{"formula": "cubic ordered Mg0.75Hg0.25Te", "sg": "P-43m, #215", "case": "substitutional lithium impurity at the magnesium site, in the growth that favours it most", "xc": "r²SCAN+rVV10 with HSE06 band edges", "formation energy with Fermi level at valence band top (charge +1) [eV]": 0.75, "formation energy with Fermi level at valence band top (charge 0) [eV]": 1.06, "formation energy with Fermi level at valence band top (charge -1) [eV]": 1.43}